Simulation summary

Task: estimate the DFT (r2SCAN) result for interstitial F at the Al core of the 30° Shockley partial in AlP (space group F-43m) (Burgers vector 1/6⟨112⟩, line along ⟨110⟩, glide plane (111), core structure: glide set, with its core atoms paired along the line, one defect per 15.5 Å of line) (remark: this method missed its lab check in Si; includes the potential of a charged line, which depends on the cell).
Answer: binding energy to the dislocation in charge state -1 (positive = attractive) 0.21 eV

Task: estimate the hybrid DFT (HSE06) result for Co-doped wurtzite ZnO with Co on 33.3% of cation sites (stress-free, one quasi-random Zn32Co16O48 cell, single domain) (remark: not checked against measurements; an electronic state is unsure).
Answer: e33 1.05 C/m2, e31 -0.49 C/m2, e15 -0.38 C/m2 and clamped-film piezoelectric coefficient e31,f -1.02 C/m2

Q: What does r²SCAN+rVV10 give for a free-standing (110) slab of tetragonal (P42/nmc) Hf₀.₅Zr₀.₅O₂ with 6 cation layers (indexed on a 3.6 × 3.6 × 5.2 Å cell, Hf and Zr in alternate planes, with 1 × (O replaced by 2 Cl) on each face per 26 Å² cell) (remark: not checked against measurements; the film left that phase as it relaxed, and what it became depends on the search)?
A: The Δd_1,2/d_bulk (cation layers counted from the higher-vacuum-level face) is 6.0 %, the Δd_2,3/d_bulk (cation layers counted from the higher-vacuum-level face) is 4.6 %, the Δd_3,4/d_bulk (cation layers counted from the higher-vacuum-level face) is 4.5 %, the Δd_4,5/d_bulk (cation layers counted from the higher-vacuum-level face) is 4.6 % and the Δd_5,6/d_bulk (cation layers counted from the higher-vacuum-level face) is 5.5 %.

Task: estimate the transition-state theory on HSE06-D3(BJ)//r²SCAN+rVV10 with a ωB97M-V cluster correction result for the etch step (*N)2(*NH)SiF + HF(g) → (*N)2SiF2···*NH2 (HF adding across the Si-N back bond (to *NH); biaxially strained by +4%) on β-Si3N4(0001) with 6.0 NH2 and 6.0 NH per nm² (1.62 nm² cell) (remark: r2SCAN+rVV10 missed its lab check on barriers; a higher saddle may lie on the way).
Answer: common logarithm of the rate coefficient in s⁻¹ for crossing the barrier from the adsorbed state at 25 °C -11.7, common logarithm of the rate coefficient in s⁻¹ for crossing the barrier from the adsorbed state at 250 °C -1.4 and common logarithm of the rate coefficient in s⁻¹ for crossing the barrier from the adsorbed state at 600 °C 4.1

Q: What does HSE06 on r²SCAN geometries give for orthorhombic Pmc2₁ MgZnO₂ with Cl at 1.3×10²¹ cm⁻³ on 3.12% of O sites (ordered alloy, periodic array of neutral dopants, site beside 2 Mg and 2 Zn, at the undoped r2SCAN lattice, site symmetry m, no spin-orbit coupling) (remark: not checked against measurements; another form is close in energy, and other methods may prefer it)?
A: The carrier group velocity at the Fermi surface divided by that of the pristine host band, corrected for the array's zone folding is 1.02, the Fermi-surface spectral weight of the unfolded band is 98 %, the relative Cl weight in the band's Fermi-surface states is 1.8 % and the projected weight of the undoped band on the atom to be replaced, at the Fermi surface is 2.0 %.

Q: What does HSE06 on r²SCAN geometries give for an O atom (bonded to 2 In and 2 Ga; 2.17 Å from the defect) at an O vacancy (charge +2; the missing O was bonded to 1 In and 2 Ga; nearest metals Ga at 2.1 Å, Ga at 2.2 Å, In at 2.3 Å, Ga at 3.2 Å and In at 3.5 Å) in non-crystalline In-Ga oxide of metal composition In:Ga = 2:1 (remark: such values missed their lab check; a learned potential made the glass)?
A: The nuclear quadrupole coupling constant C_Q of ¹⁷O is -2.42 MHz.

Q: What does RPBE on rescaled r²SCAN geometries give for an unsupported (111) film with a thickness of 0.71 nm, made of Au (space group Fm3̄m, no. 225) (3 atomic layers, with 6.8 F atoms/nm² adsorbed in an ordered layer on the top face, 300 K, current along [1-21]) (remark: not checked against measurements)?
A: The ballistic conductance normalised to width is 6.57 G₀/nm, the ballistic conductance per unit area is 0.700 ×10¹⁵ S/m², the area-normalized ballistic conductance relative to bulk is 0.837, the σ/σ_bulk in the constant relaxation time approximation with τ = τ_bulk is 0.700 and the ballistic conductance relative to the clean film along the same crystal direction is 0.806.

Q: What does r²SCAN+rVV10 give for one N atom on free-standing graphene with a four-atom hole (one C and its three neighbours) (remark: r2SCAN+rVV10 missed the one such barrier measured; the atom falls into the opening, which then holds it; a hop in from further out wasn't calculated; leaving the opening costs more)?
A: The penetration barrier through the sheet from the landing site is 0.00 eV.

Q: What does r²SCAN molecular dynamics give for the recoil ejection of ZrF from the surface of monoclinic ZrO₂(1̄11), starting from the bare surface, with 2 F put in place of O at 6.8 per nm² (kick along the outward normal to the group ZrF as a whole with ligands that it shared with its neighbours, which has 4 Zr-O, 3 Zr-F and 1 F-Zr bonds to the surface and whose Zr lies 2.95 Å below the highest atom, 1.33 nm² cell at 0 K) (remark: not checked against measurements; may be off, as the trajectory didn't conserve energy well)?
A: The estimated outward kinetic energy Ek retained by ZrF₂O after ejection by a recoil of 14.21 eV is 1.01 eV.

Task: estimate the rev-vdW-DF2 result for OH adsorbed on Mo(110) precovered with 2.3 (EtCp) per nm² (1.75 nm² cell).
Answer: net Bader charge of the adsorbate -0.65 e, ΔΦ_ads -0.08 eV and highest-frequency harmonic mode of the adsorbate 3468 cm^-1

Q: What does r²SCAN on r²SCAN+rVV10 geometries give for a B atom (bonded to 3 C, and to O of the surface) of intact adsorbed BMe3 on HfO₂ (amorphous, 6.7 surface OH per nm²) (coverage 0.84 per nm²) (remark: one small patch, and a learned potential made the glass)?
A: The Q_Bader of B (ground state) is 2.02 e, the Bader atomic charge q(B) in the core-hole final state, hole charge counted is 0.41 e and the Bader electron gain ΔN of the adsorbate in response to core ionization (overestimates the transferred charge) is 0.33.

Task: estimate the r²SCAN-D4//ωB97X-D3(BJ) result for the gas-phase oxidative addition Mo(EtCp)2 + CH3CH2I → Mo(C2H5)(EtCp)2I (remark: the same calculation in ωB97M-V missed its lab check on activation energies; backside and radical paths weren't searched).
Answer: activation enthalpy ΔH‡ at 298 K for the singlet pathway from isolated reactants 33.9 kJ/mol

Q: What does RPBE//r²SCAN+rVV10 give for the etch step (*Ge)(*GeH)Ge(OH)2 + H2O(g) + NH3(g) → (*Ge)Ge(OH)3 + *GeH2 + NH3(g) (H2O breaking the Ge-Ge chain bond, with NH3 as the proton's relay; once the site has reacted with 1 H2O) on H-covered Ge(110) with one adatom bound to each topmost Ge (1.36 nm² cell) (remark: r2SCAN+rVV10 missed its lab check on barriers)?
A: The activation energy from the adsorbed state is 1.94 eV, the energy of the transition state with respect to the infinitely separated reactants is 1.57 eV and the Ea,rev (from adsorbed products) is 0.40 eV.

Q: What does hybrid DFT (HSE06) give for the Nᵢ–B(Al) pair in AlN (charge 0, spin 1/2, about Cs symmetry)?
A: The total spin population on the Al atoms is 0.06 electrons, the total spin population on the B atoms is 0.00 electrons and the total spin population on the N atoms is 0.95 electrons.

Q: What does RPBE ΔSCF on r²SCAN+rVV10 geometries give for a C atom (in CH3; bonded to 3 H, and to Ti of the surface) of the adsorbed product of the step GaMe3 → GaMe2* + Me* on clean (100)-oriented TiN surface (coverage 0.86 per nm²) (remark: not checked against measurements; the program warned about the relaxation's electronic state; the product may have lower forms)?
A: The C 1s CLS (ref.: C bonded to 3 H and Ga in GaMe3 gas, WF of adsorbate-free surface added) is -3.85 eV.

Q: What does rev-vdW-DF2 give for AlH(dmap) adsorbed on Al/Cu-terminated η2-CuAl(001) (axes b < c < a) (dmap: 1-dimethylamino-2-propoxide)?
A: The ΔΦ_ads at an area of 1.23 nm² per adsorbate is -1.45 eV and the highest-frequency harmonic mode of the adsorbate is 3040 cm^-1.

Q: What does harmonic transition-state theory on r²SCAN+rVV10//rev-vdW-DF2 give for the elementary step SiH₃CH₃* → SiH₂CH₃* + H* on the Si termination of tetragonal WSi₂(112) at 18.5 nm⁻² W precoverage (1.24 nm² cell) (remark: the same calculation in rev-vdW-DF2 missed its lab check on clean surfaces' barriers; the barrier may be far too high, as the path may not begin at the reactant's lowest pose; the layer is metastable; the barrier may be far too high, as the top wasn't joined to the reactant; no saddle, as the path falls straight to the products)?
A: The log10 of the reactive sticking coefficient at 300 °C is 0.0.

Q: What does HSE06 + one-dimensional multiphonon theory give for the B(Si)–Au(Si) pair in Si (net spin 1 μB at charge +1 and 2 μB at charge 0) (remark: the spin is unsure; from an extrapolated curve; such values missed their lab check badly, and real capture can be far faster)?
A: The direct multiphonon hole capture cross-section at 300 K, charge state 0 is 2.4e-15 cm², the direct multiphonon hole capture cross-section at 150 K, charge state 0 is 9.1e-16 cm², the direct multiphonon hole capture cross-section at 450 K, charge state 0 is 3.7e-15 cm², the hole trapping coefficient at 300 K via direct multiphonon emission, trap charge state 0 prior to capture is 3.7e-08 cm³/s and the Ea of the hole-capture cross-section σp(T) around 300 K (initial charge state q = 0) is 0.03 eV.

Q: What does PBE0-D3(BJ)/SMD//B3LYP-D4 give for Sn-O bond breaking by HCl(aq) in SnO₂ modeled as a SnF₃-OSn(OH)₃ cluster (3 further explicit waters, etchant at 1 mol/L, its parts already together, a path on which the metal first binds the new group) (remark: this method missed its lab check; the metal has fewer neighbors than in many solids, so may react far more easily than its film; the metal may hold too few waters; ωB97M-V's barriers on metals are below measured ones; forms with a further bridge, which can be much lower, were left out)?
A: The Gibbs free energy barrier at 25 °C (largest rise from the reactants or any preceding minimum) is 63.6 kJ/mol and the log10 k (Eyring, per bond, k in s⁻¹, 25 °C, 1 M preassociated etchant) is 1.6.

Q: What does DFT (PBEsol) give for the band of the bend of OH bonded to Ga and In (mixed with the bend of OH bonded to two Zn; the 3rd highest in wavenumber of 3 such; one mode per cell) at the reacting site before the step O-H* + O-AlMe2* → (O)2AlMe* + CH4 (earlier: AlMe3 monomer binds at O-H and loses Me as CH4) on amorphous InGaZnO4 with 6.9 OH per nm² (1.2 nm² cell) (remark: such values missed their lab check in r2SCAN+rVV10; one small patch, and a learned potential made the glass)?
A: The harmonic vibrational wavenumber ν̃ is 738 cm^-1.

Q: What does PBEsol ΔSCF on r²SCAN+rVV10 geometries give for a surface Si atom (bonded to 3 Ge, and to N of the adsorbate; 0.4 Å below the adsorbate-free surface's top heavy atom) beside reacted HfCp(NMe2)3 (split into C9H17HfN2 (on Ge) and C2H6N (on Si)) on bare Si0.5Ge0.5(100), with buckled dimers (p(2×2)) (coverage 0.82 per nm²) (remark: its lab check passed, but had no case like this; one random arrangement of the alloy; other products may be lower)?
A: The BE(Si 2p3/2) relative to E_vac of the surface prior to adsorption (single-line experimental calibration) is 104.61 eV and the XPS chemical shift of Si 2p3/2 from the substrate component is 0.31 eV.

Task: estimate the binary-encounter-Bethe (BEB) theory on G0W0 levels//ωB97X-D3(BJ) result for gaseous SnCl (name: tin monochloride) (remark: not checked against measurements).
Answer: energy of the electron-impact ionisation cross-section maximum 53 eV

Task: estimate the TASK result for O-site N near the a-Al₂O₃/a-InGa₃Zn₂O₈ interface (6.3 Å into the amorphous InGa3Zn2O8 from interface 1, at a site bonded to 1 Ga + 2 In + 1 Zn) (remark: one site in one model; includes a wider rearrangement of the stack; not converged with the cell's size; its depth differs with its charge; the same calculation in HSE06 missed its lab check).
Answer: effective Hubbard correlation energy U of the defect at charge +1 -0.39 eV

Task: estimate the r²SCAN with HSE06 band edges result for Re on Y's site in rhombohedral YOF (space group R-3m) (remark: spin-orbit coupling matters here, and is left out; less sure for a partly filled d or f shell; the host's gap may be too narrow).
Answer: trap level Et − Ev (-/2-) 5.43 eV, trap depth Ec − Et (-/2-) 1.21 eV, trap level Et − Ev (2-/3-) 5.80 eV and trap depth Ec − Et (2-/3-) 0.84 eV